Calculated properties

crystal	system	theory	remark	core-level Ta 4f7/2 binding energy (from the Fermi level, calibrated to one measured line) [eV]	core-level Ta 4f7/2 binding-energy shift (relative to the substrate's own line) [eV]
adsorbate-free Ta (110) facet	surface Ta atom (bonded to 10 Ta, and to N of the adsorbate; 0.3 Å above the adsorbate-free surface's top heavy atom; one of 4 alike) beside the adsorbed product of the step Ti(NMe2)4 → Ti(NMe2)3* + NMe2*, at a coverage of 0.81/nm²	PBEsol ΔSCF on r2SCAN+rVV10 geometries	its lab check passed, but had no case like this; the product may have lower forms	22.12	0.55